DFT results

* hafnium grain-boundary diffusion along the CSL Σ5 (310)[001] symmetric tilt boundary in face-centred cubic copper: RPBE (remark: the same calculation in r2SCAN missed its lab check; may depend on the cell's width) hafnium interstitial or interstitialcy migration barrier in the [001] direction 1.49 eV, hafnium interstitial or interstitialcy migration barrier in the [13̄0] direction 1.70 eV